Task: estimate the r²SCAN+rVV10 result for a surface Si atom (bonded to 3 N, and to Cl of the adsorbate; 0.3 Å below the adsorbate-free surface's top heavy atom) beside intact adsorbed SiMe3Cl on clean β-Si<sub>3</sub>N<sub>4</sub>(0001) surface (surface coverage 0.67 nm⁻²) (remark: the surface is metastable, as it has a lower form; at best metastable, as a reacted form is lower).
Answer: d<sub>min</sub>(Si–N) 1.61 Å, max. Si-N bond distance 1.78 Å and distance from surface Si to the bonded Cl atom of the adsorbate 2.25 Å